Ti2CN (P4/mmm, #123), dilute solid solution of vanadium / r2SCAN meta-GGA / heat of solution of vanadium on the titanium sublattice: -0.85 eV / ΔH_sol(V on Ti site) at saturation: 0.36 eV / misfit volume of substitutional vanadium on the titanium sublattice: -2.1 Å3